Calculated properties

Formula, Symmetry, System, Theory, Remark, Result
Y2Ir3AuSi4, C222, "neutral Au vacancy, 40-atom cell", DFT (PBEsol), -, "near-Fermi-level density of states (DOS, window half-width ≈ 0.4 eV) 0.522 states/eV per atom"
Pt3Se4Te2, R3, -, TM, -, "near-Fermi-level density of states (DOS, window half-width ≈ 0.4 eV) 0.319 states/eV per atom"
W3Mo4, I4/mmm, "neutral W vacancy defect (Vac_W) (next to 4 Mo and 4 W), 35-atom cell", DFT (r2SCAN), -, "near-Fermi-level density of states (DOS, window half-width ≈ 0.4 eV) 0.535 states/eV per atom"
HfCo5, F-43m, "neutral Co on the Hf site (Co_Hf), 24-atom cell", hybrid DFT (HSE06), -, "near-Fermi-level density of states (DOS, window half-width ≈ 0.4 eV) 0.373 states/eV per atom"
V4Cr3Ga, P4/mmm, -, DFT (r2SCAN), -, "near-Fermi-level density of states (DOS, window half-width ≈ 0.4 eV) 0.819 states/eV per atom"
Ta4AlSi, P4/mcc, -, DFT (PBEsol), -, "near-Fermi-level density of states (DOS, window half-width ≈ 0.4 eV) 0.595 states/eV per atom"
Sc3MnAl3Si2, P31m, "neutral Si on the Al site (Si_Al), 27-atom cell", GAM, not the ground state, "near-Fermi-level density of states (DOS, window half-width ≈ 0.4 eV) 0.579 states/eV per atom; spin polarization around the Fermi energy -30.09 %; cell spin magnetic moment 7.427 μ_B; maximum local spin moment 3.012 μ_B"
Hf6C3N2O, P-1, "neutral C vacancy (site 2 of 2), 36-atom cell", SOGGA, -, "near-Fermi-level density of states (DOS, window half-width ≈ 0.4 eV) 0.282 states/eV per atom"
La2PdPtPAsO2, Pmm2, -, DFT (PBEsol), -, "near-Fermi-level density of states (DOS, window half-width ≈ 0.4 eV) 0.414 states/eV per atom; ΔE_mix vs. P4mm La2Pd2PAsO2 and P4mm La2Pt2PAsO2 -9.329 meV/atom"
Zr6Bi2As, P31m, "Bi-site Sb (Sb_Bi), 1 in 6", DFT (r2SCAN), -, "near-Fermi-level density of states (DOS, window half-width ≈ 0.4 eV) 0.773 states/eV per atom"
MnFeCo2, I-4m2, "neutral Fe on the Mn site (Fe_Mn), 32-atom cell", HSE12, -, "near-Fermi-level density of states (DOS, window half-width ≈ 0.4 eV) 0.191 states/eV per atom; spin polarization around the Fermi energy -15.97 %; cell spin magnetic moment 81.76 μ_B; maximum local spin moment 3.858 μ_B"
Ca6Al2O, C2/m, "S substituting for O, 1 in 4", DFT (PBEsol), -, "near-Fermi-level density of states (DOS, window half-width ≈ 0.4 eV) 0.746 states/eV per atom"
CuO, P42/mmc, "Br substituting for O, 1 in 16", HISS, -, "near-Fermi-level density of states (DOS, window half-width ≈ 0.4 eV) 0.240 states/eV per atom"
Hf4PtSe6Te4, P3m1, -, HSE06+D3(BJ), -, "near-Fermi-level density of states (DOS, window half-width ≈ 0.4 eV) 0.131 states/eV per atom"
β-Ti3Au, Pm-3n, "Ti-site In (In_Ti), 1 in 24", DFT (PBEsol), -, "near-Fermi-level density of states (DOS, window half-width ≈ 0.4 eV) 1.089 states/eV per atom"
Ta5GaSi2, Fmmm, "Zn substituting for Ga, 1 in 4", hybrid DFT (HSE06), -, "near-Fermi-level density of states (DOS, window half-width ≈ 0.4 eV) 0.201 states/eV per atom"
ScNbPd14, P4/mmm, "neutral Pd vacancy defect (Vac_Pd) (site 1 of 5), 32-atom cell", DFT (r2SCAN), -, "near-Fermi-level density of states (DOS, window half-width ≈ 0.4 eV) 0.957 states/eV per atom"
Ti5GeSi2, Ama2, "neutral Si interstitial, 32-atom cell", DFT (r2SCAN), -, "near-Fermi-level density of states (DOS, window half-width ≈ 0.4 eV) 0.627 states/eV per atom"
Ca4AuGa3, Pmm2, -, hybrid DFT (HSE06), -, "near-Fermi-level density of states (DOS, window half-width ≈ 0.4 eV) 0.520 states/eV per atom"
Ag4SnBi, F-43m, "Bi-site Si (Si_Bi), 1 in 4", hybrid DFT (HSE06), -, "near-Fermi-level density of states (DOS, window half-width ≈ 0.4 eV) 0.283 states/eV per atom"
Hf2Pt3Se5Te5, P1, -, mTASK, -, "near-Fermi-level density of states (DOS, window half-width ≈ 0.4 eV) 0.238 states/eV per atom"
Sc3Pd12Al, P4/mmm, -, rMS-RPBEl, -, "near-Fermi-level density of states (DOS, window half-width ≈ 0.4 eV) 0.698 states/eV per atom"
ScTiIrCo, F-43m, "Hf substituting for Ti, 1 in 8", DFT (r2SCAN), -, "near-Fermi-level density of states (DOS, window half-width ≈ 0.4 eV) 0.411 states/eV per atom; spin polarization around the Fermi energy 57.56 %; cell spin magnetic moment 7.974 μ_B; maximum local spin moment 1.529 μ_B"
Pd5CuAl6, P2/m, -, HSE03, -, "near-Fermi-level density of states (DOS, window half-width ≈ 0.4 eV) 0.226 states/eV per atom"